Simulation summary

In2Te2S3 (space group C2/m) by rev-vdW-DF2 (remark: doubtful: the cell and its end members may not have kept one structure) => formation energy referenced to the C2/m phases of In₂Te₅ and In₂S₅ -27.03 meV/atom